Simulation summary

1. 3L GaS (AbbA/CaaC/AbbA), sites lettered from the bottom, anions in capitals: optB86b-vdW (remark: not checked against measurements; this method probably binds layers somewhat too strongly) per-interface interlayer cohesive energy 19.22 meV/Å^2